Computed values

Crystal & Symmetry & Method & Remark & Result \\
\hline
C24H30N6O6S4 & #2 & r²SCAN + spin-orbit coupling & - & r2SCAN gap with the coupling 2.91 eV \\
Y2Rh2Si3 & #63 & DFT (r2SCAN) & - & width of hyperbolic range 0.00 eV; mean interband ε2 from 800 to 2500 nm 32 \\
Zr3TiZn4 & #123 & DFT (r2SCAN) & - & formation energy -0.3 eV per atom \\
Ba2Al2Si3 & C2/m & DFT (r2SCAN) & - & absorption of a small sphere in water (400 to 700 nm) 11 μm²/μm³; absorption of a small sphere in water (700 to 1350 nm) 4.0 μm²/μm³ \\
CuBe2Cl6 & #15 & hybrid DFT (HSE06) & - & calculated band gap 2.9 eV \\
Ag4ZnGa5 & #12 & DFT (r2SCAN) & metallic, and in good metals electrons carry most of the heat & bulk over shear modulus 2.88; longitudinal sound speed 3.66 km/s; transverse sound speed 1.79 km/s; mean sound speed 2.01 km/s; Debye temperature 229 K; minimum lattice thermal conductivity 0.59 W/(m K) \\
CsEuZnSe3 & Cmcm & hybrid DFT (HSE06) & - & calculated band gap 0.5 eV \\
C11H13N5O5 & P1 & r²SCAN+rVV10 & - & electron density of states mass 5.4 m_e; effective density of conduction states at 300 K 3.2e+20 per cm³; distance to the next conduction band 0.26 eV; hole mass 5.3 m_e; hole density of states mass 4.9 m_e; effective density of valence states at 300 K 2.7e+20 per cm³ \\
Pr(NO3)3·6H2O & #2 & r²SCAN+rVV10 shifted to the HSE06 gap & - & refractive index at 589 nm (at 36° from b) 1.54; refractive index at 589 nm (at 7° from c) 1.57; refractive index at 589 nm (at 54° from a) 1.66 \\
CaYTeSe & R3m & r²SCAN+rVV10 & - & formation energy -1.9 eV per atom \\
InCrTe3 & #11 & r²SCAN+rVV10 & - & quadrupole coupling size (Cr) 1.73 MHz; highest NQR line (Cr) 0.870 MHz \\
Co4InSn6 & I-42m & DFT (r2SCAN) & - & mean Bader basin volume (Co) 13.9 Å³; mean Bader basin volume (In) 21.4 Å³; mean Bader basin volume (Sn) 21.5 Å³ \\